DD-PBE0 run on Cl at an interstitial site in amorphous In-Ga-Zn oxide (In:Ga:Zn = 1:1:4 at. ratio), avg. over sites (remark: a learned potential made the glass; not checked against measurements; a lower hop is often missed; one hop doesn't show how mobile it is) finished: lowest single-hop barrier (charge -1, Cl moves to another place) = 1.55 eV
HSE06 run on fluorine interstitial (F_i) in amorphous In-Ga oxide with In:Ga = 2:1, avg. over sites (remark: a learned potential made the glass; not checked against measurements; a lower hop is often missed; one hop doesn't show how mobile it is) finished: lowest single-hop barrier (charge -1, F moves to another place) = 0.96 eV
r2SCAN run on V_O defect in amorphous Sn-Zn oxide, Sn/Zn = 1/2, avg. over sites (remark: a learned potential made the glass; not checked against measurements) finished: lowest single-hop barrier (charge +2, the vacancy moves) = 0.48 eV
HSE06 run on one H sitting in an O vacancy of amorphous In-Si oxide having In:Si = 14:1, average over 5 sites with 4 In around the site (remark: a learned potential made the glass; not checked against measurements; in r2SCAN it would probably ionise first at some sites) finished: lowest single-hop barrier (charge +1, from H on metal to a hydroxyl) = 1.01 eV, lowest single-hop barrier (charge +1, H moves among the metals) = 1.46 eV
HSE06 run on interstitial F in amorphous In-Ga oxide (In:Ga = 1:1), mean over 3 sites with 1 In + 1 Ga around the defect's anion (remark: a learned potential made the glass; not checked against measurements; a lower hop is often missed; one hop doesn't show how mobile it is) finished: lowest single-hop barrier (charge -1, F moves to another place) = 1.15 eV